Calculated properties

| crystal | system | method | remark | lowest-formation-energy charge state across the whole amorphous InGaZnO4 band gap [e] |
|---|---|---|---|---|
| an O vacancy near the interface of amorphous SiO2 on amorphous InGaZnO4 (model 2) | 1.3 Å into the amorphous InGaZnO4 from interface 2 | DFT-r2SCAN | one site in one model; shallow levels aren't counted; a lower structure may be missing | 2 |